Calculated properties

crystal; case; method; remark; ¹⁷O C_Q [MHz]
amorphous InGaZnO4 of low density (5.24 g/cm³); O atom (bonded to 1 In, 1 Ga and 1 Zn at 1.87 to 2.04 Å), defect-free, quenched sample 3; r2SCAN with semicore states; "such values missed their lab check; a learned potential made the glass"; 5.26